Computed values

With r2SCAN meta-GGA, we obtain for NbCo5 in No. 216 a log moment slope with log volume of 0.81 and a hydrostatic bulk modulus of 211 GPa. With r2SCAN meta-GGA, we obtain for Cu3RhF8 in No. 21 a log moment slope with log volume of 0.02 and a hydrostatic bulk modulus of 52.9 GPa. Calculations on HfZr3Co4 in No. 47 with r2SCAN meta-GGA yield a log moment slope with log volume of 1.66 and a hydrostatic bulk modulus of 137 GPa. With r2SCAN meta-GGA, we obtain for Sr3RuO6 in No. 148 a log moment slope with log volume of 0.06 and a hydrostatic bulk modulus of 98.9 GPa. With r2SCAN meta-GGA, we obtain for ScCoBi in No. 216 a log moment slope with log volume of 2.33 and a hydrostatic bulk modulus of 83.0 GPa. With r2SCAN meta-GGA, we obtain for Mn3GaVSe8 in No. 160 a log moment slope with log volume of 0.54 and a hydrostatic bulk modulus of 49.4 GPa. Calculations on GdIr2 in No. 227 with r2SCAN meta-GGA yield a log moment slope with log volume of 0.10 and a hydrostatic bulk modulus of 208 GPa. With r2SCAN meta-GGA, we obtain for EuPdSn in No. 62 a log moment slope with log volume of 0.03 and a hydrostatic bulk modulus of 72.7 GPa. With r2SCAN meta-GGA, we obtain for La5Cu6 in No. 65 a log moment slope with log volume of 1.18 and a hydrostatic bulk modulus of 49.3 GPa. With r2SCAN meta-GGA, we obtain for Ti4Pt5Zn in P4/mmm a log moment slope with log volume of 0.59 and a hydrostatic bulk modulus of 206 GPa. With r2SCAN+rVV10, we obtain for CrTi4Te8 in No. 12 a log moment slope with log volume of 0.49 and a hydrostatic bulk modulus of 44.2 GPa. With r2SCAN meta-GGA, we obtain for Ni3Te2Se4 in No. 12 a log moment slope with log volume of 2.89 and a hydrostatic bulk modulus of 72.4 GPa.